Simulation summary

| Formula | Symmetry | Case | Functional | Remark | Result |
|---|---|---|---|---|---|
| ordered Y₃GeTe₀.₅Se₁.₅ | C2, No. 5 | - | SevenNet-l3i5 (machine-learned potential) | - | G_Hill 29.37 GPa; aggregate Young's modulus Y (VRH) 75.86 GPa; Γ-point frequency of the computational cell's topmost phonon branch 207.9 cm⁻¹; E_mix (ref. Y₃GeTe₂ and Y₃GeSe₂, both Immm) 6.842 meV/atom; ν (Hill average) 0.291; isotropic aggregate VP 4.221 km s⁻¹ |
| KAu₂PSe₄ | I222, No. 23 | at 1.5 GPa | HISS | - | volume 27 Å³/atom |
| CuMn2InS4 | I-42m | - | MACE-MPA-0+D3(BJ) (machine-learned potential) | - | lowest ω_opt(Γ) (< 0 if imaginary) 60.54 cm⁻¹ |
| Y₂AsN | P4/mmm, No. 123 | - | DFT (PBEsol) | doubtful: the cell and its end members may not have kept one structure | E_mix (ref. YN and YAs, both Fm-3m) 455.7 meV/atom |